transition-state theory on RPBE//r²SCAN+rVV10 run on hydroxylated α-cristobalite SiO2(101) (single silanols, 4.9 OH/nm²), reaction O-Si(SiCl3)Cl2* + OH → O-Si(SiCl3)Cl(OH)* + Cl (ligand's substitution by a radical; following O-H* + Si2Cl6 → O-Si(SiCl3)Cl2* + HCl; the grafted Si is bonded to one O of the surface; SiCl3 = trichlorosilyl), simulation cell of area 1.63 nm² (remark: not checked against measurements; a barrierless path may exist) finished: log10 of the reaction rate per free site (s⁻¹) from the gas phase at 1 Torr and 100 °C = 0.9, log10 of the reaction rate per free site (s⁻¹) from the gas phase at 1 Torr and 200 °C = 1.3, log10 of the reaction rate per free site (s⁻¹) from the gas phase at 1 Torr and 300 °C = 1.6, log10 of the reaction rate per free site (s⁻¹) from the gas phase at 1 Torr and 400 °C = 1.8
transition-state theory on RPBE//r²SCAN+rVV10 run on slab of Ge(110) whose top-layer atoms are each capped with one F, etch step (*Ge)(*GeF)2GeF + HF(g) → (*GeF)2GeF2 + *GeH (HF breaking the Ge-Ge back bond), in-plane cell area of 1.36 nm² (remark: r2SCAN+rVV10 missed its lab check on barriers) finished: log10 of the reaction rate per free site in s⁻¹ from the gas phase at 1 Torr and 25 °C = -16.7, log10 of the reaction rate per free site in s⁻¹ from the gas phase at 1 Torr and 250 °C = -8.1, log10 of the reaction rate per free site in s⁻¹ from the gas phase at 1 Torr and 600 °C = -3.4